First-principles data

- TiPt3Se8 (P-3m1), Va(Se)⁰ (site 3 of 4), relative to the pure elements, supercell of 36 atoms: SevenNet-0 (machine-learned potential) (remark: doubtful: it includes the strain energy of another functional's geometry) ΔE_f 1.69 eV
- Y2CBr2 (R-3m), 2D form, 3-layer slab: r2SCAN+D3(BJ)-ATM cleaving energy 0.21 J/m²
- Y3Ni2AuIn3 (P-62m): PET-OMat-S (machine-learned potential) E_f -0.57 eV per atom
- VSiSb (P4/nmm), Va(V)⁰, 24 atoms per supercell: DFT (PBEsol) N(E) within ~0.4 eV of E_F 0.389 states/eV per atom
- Fe2ZrO5 (Cmcm): DFT (PBEsol) highest spin magnetic moment among all atomic sites 3.700 Bohr magnetons
- cubic Laves phase TiCo2, Ca(Ti), sublattice concentration 1/8: DFT (r2SCAN) ΔE_sub 2.14 eV
- La2RhSi3 (P6/mmm), Al(Si), sublattice concentration 1/12: hybrid DFT (HSE06) N(E) within ~0.4 eV of E_F 0.376 states/eV per atom
- AgBrCl, Va(Cl)⁰ in a sheet, 36 atoms per supercell: DFT (PBEsol) (remark: doubtful) work function 6.18 eV